Computed values

MgV4O10 (Amm2), W substituting for V (9-fold site), 1 in 12
functional: PBEsol+DMFT
largest lasting moment of a d shell in the paramagnet: 1.023 μB
largest instantaneous moment of a d shell: 1.617 μB

InGa<sub>5</sub>P<sub>6</sub> (P-4m2, no. 115), neutral In-on-Ga antisite (InGa) (site 3 of 3), 24-atom cell
functional: SCAN
calculated widest gap near the Fermi level: 1.662 eV
calculated gap between filled and empty levels: 1.662 eV

AgAlSTe (Cc)
functional: DFT-PBEsol
hole mass (harmonic mean over directions): 0.318 m_e
shear modulus (Hill average): 19.20 GPa
Young's modulus (Hill average): 52.02 GPa
Poisson's ratio (Hill average): 0.354
longitudinal speed of sound in a polycrystal: 4.163 km/s
transverse speed of sound in a polycrystal: 1.977 km/s

ZrPd2Ag (P4/mmm)
functional: DFT-r2SCAN
density of states within about 0.2 eV of the Fermi level: 0.350 states/eV per atom
mean Fermi velocity: 5.785 10⁵ m/s

HfMoN<sub>2</sub> (P-6m2, no. 187), neutral N-on-Hf antisite (NHf), 32-atom cell, from the pure elements
functional: DFT-HSE06
remark: doubtful: it includes the strain energy of another functional's geometry
formation energy: 10.6 eV

1T-hafnium(IV) selenide, Sb substituting for Hf (SbHf), 1 in 9
functional: rVV10
substitution energy: 3.8 eV

TlIn<sub>3</sub>Ga<sub>4</sub>C<sub>6</sub> (Pm, no. 6)
functional: OFR2
remark: doubtful: it includes the strain energy of another functional's geometry
formation energy: 0.8 eV/atom

Y<sub>4</sub>CoPd (C2/c, no. 15), (001) surface plane, 7.6 Å film
functional: DFT-HSE06
calculated band gap: 0.0 eV

YGaAl<sub>2</sub> (P4/mmm, no. 123), Pb substituting for Al (PbAl), 1 in 16
functional: DFT-PBEsol
substitution energy: 0.6 eV

Ca<sub>2</sub>AuO<sub>2</sub>Br (R-3m, no. 166), (11-20) surface plane, 5.7 Å film
functional: DFT-HSE06
ionization energy: 5.0 eV

ordered Cs<sub>1.5</sub>Rb<sub>0.5</sub>S (P-4m2, no. 115), neutral vacant S site (VS), 24-atom cell
functional: PBEsol+D3(BJ)
calculated widest gap near the Fermi level: 1.201 eV
calculated gap between filled and empty levels: 0.389 eV

NpOs<sub>2</sub>Si<sub>2</sub> (I4/mmm, no. 139)
functional: DFT-r2SCAN
density of states within about 0.2 eV of the Fermi level: 0.542 states/eV per atom
spin polarisation near the Fermi level: 14.28 %
largest spin moment on one atom: 3.571 μB

Cd<sub>2</sub>ZnSe<sub>3</sub> (Imm2, no. 44), (010) surface plane, 6.3 Å film
functional: PET-OMAD-S (machine-learned potential)
surface energy: 0.4 J/m2

PdCo3SiGe3 (Cm)
functional: SevenNet-l3i5 (machine-learned potential)
remark: without LO-TO splitting
highest zone-center phonon frequency: 425 cm-1

Ce<sub>2</sub>N<sub>2</sub>Se (P-3m1, no. 164), (10-11) surface plane, 12.1 Å film
functional: r2SCAN+D3(BJ)-ATM
ionization energy: 2.8 eV

ZrSn<sub>4</sub>Se<sub>10</sub> (P-3m1, no. 164), neutral vacant Se site (VSe) (site 4 of 5), 45-atom cell, from the pure elements
functional: r2SCAN+D3(BJ)
formation energy: 1.5 eV

Y2Ni2Se (R-3m), (10-11) surface, 13.4 Å film
functional: DFT-r2SCAN
surface energy: 1.5 J/m2

Gd2Cl3 (C2/m), neutral Gd interstitial, 30-atom cell, Cl-rich
functional: DFT-r2SCAN
formation energy: 6.9 eV

CaCuBi (P4/nmm, no. 129), Sn substituting for Bi (SnBi), 1 in 8
functional: DFT-r2SCAN
density of states within about 0.4 eV of the Fermi level: 0.157 states/eV per atom

Sn6SiO8 (F-43m), Mn substituting for Sn, 8.33% Mn
functional: PBEsol+DMFT
largest lasting moment of a d shell in the paramagnet: 4.841 μB
largest instantaneous moment of a d shell: 4.857 μB

Ag<sub>3</sub>Te (P6<sub>3</sub>/mmc, no. 194)
functional: DFT-r2SCAN
lattice constant a: 6.432 Å
lattice constant c: 4.649 Å
density: 8.995 g/cm³
mean distance to the nearest neighbour: 2.923 Å
shortest distance between two atoms: 2.867 Å

Ir<sub>3</sub>In<sub>7</sub> (Im-3m, no. 229), Ru substituting for Ir (RuIr), 1 in 12
functional: BEEF-vdW
remark: doubtful: the k-mesh, or the interpolation on it, may be too coarse
substitution energy: 0.7 eV

SbN2F5 (Immm), C substituting for N, 1 in 8
functional: rVV10
remark: doubtful: two programs disagree under rVV10
largest spin moment on one atom: 0.252 μB

ordered Mg<sub>0.5</sub>Zn<sub>0.5</sub>Pd (P4/mmm, no. 123)
functional: DFT-HSE06
volume: 15 Å³/atom